Calculated properties

With LDA, we obtain for Pt$_3$Pd$_4$NiSi$_8$ (No. 6) (at 3 GPa) a DOS near E$_F$ (about ±0.4 eV) of 0.255 states/eV per atom.